{"compound": "tetragonal ordered Hg0.5Zn0.5Te", "space_group": "P-4m2, no. 115", "system": "Hg_{i} center", "method": "r2SCAN+rVV10 with HSE06 band edges", "remark": "further charges may be stable", "ε(2+/0) − E_v [eV]": 0.72, "E_c − ε(2+/0) [eV]": 0.25}